First-principles data

We ran r2SCAN on a Nb_Sn-N_O pair in tetragonal rutile SnO2 (in the q = 0 charge state) (remark: such values missed their lab check, which had only other elements) and found that its initial-state Sn 3d binding-energy shift from the perfect crystal (one atom 2.5 Å from the defect's centre) is 0.05 eV, its initial-state Sn 3d binding-energy shift from the perfect crystal (one atom 2.8 Å from the defect's centre) is -0.11 eV, its initial-state Sn 3d binding-energy shift from the perfect crystal (one atom 4.1 Å from the defect's centre) is 0.04 eV and its initial-state Sn 3d binding-energy shift from the perfect crystal (one atom 4.7 Å from the defect's centre) is -0.09 eV.